## alpha-SnO in P4/nmm, vacancy of O, charge 0, atom: Sn with 3 O at 2.23 to 2.26 Å, 2.2 Å from the defect
r²SCAN results
remark: the vacancy's electrons may be shared out unevenly
Bader charge of Sn (ground state): 0.97 e
change in the Bader charge of Sn (from the perfect crystal): -0.35 e

## α-cristobalite SiO2(101) with 4.9 single silanols per nm², Sn atom (bonded to 4 O, and to 2 O of the surface) of intact adsorbed Sn(OMe)4, coverage 0.61 per nm²
r2SCAN on r2SCAN+rVV10 geometries results
Bader charge of Sn (ground state): 2.50 e
Bader charge of Sn (with the core hole, counting its charge): 2.79 e
adsorbate's gain of Bader electrons with the core hole (which overstates the charge transfer): 0.18

## Si0.5Ge0.5(100)-(2×1), with one H on each dimer atom, Sn atom (in C6H18N3Sn; bonded to 3 N, and to Ge of the surface) of reacted Sn(NMe2)4 (split into C6H18N3Sn (on Ge) and C2H6N (on Si)), coverage 0.82 per nm²
r2SCAN on r2SCAN+rVV10 geometries results
remark: one random arrangement of the alloy; other products may be lower
Bader charge of Sn (ground state): 1.64 e
Bader charge of Sn (with the core hole, counting its charge): 1.72 e
adsorbate's gain of Bader electrons with the core hole (which overstates the charge transfer): 0.48

## WSi2 in I4/mmm, Sn on Si's site at the stacking fault on (110), 1/4[1-11] translation across the fault plane
r²SCAN results
Bader charge of Sn (on the site nearest the fault plane): 0.25 e
distance from Sn to its nearest atom (on the site nearest the fault plane): 2.66 Å
Bader charge of Sn (far from the fault): 0.25 e
distance from Sn to its nearest atom (far from the fault): 2.646 Å
relaxation volume (far from the fault): 9.3 Å³

## rutile SnO2, nearest-neighbor Sb_Sn–Ga_Sn pair, charge state 0
r²SCAN results
Bader charge of Sn (one atom 4.8 Å from the defect's centre): 2.58 e

## isolated Sn atom on substrate-free 1H-WSe2 single layer with a through-thickness Se divacancy, one Se atom missing from each face at the same lateral site, as adsorbed
r2SCAN+rVV10 results
Bader charge of Sn: 0.43 e
Hirshfeld moment of Sn: 0.00 μB
net spin moment: 0 μB
shortest Sn-W distance: 2.93 Å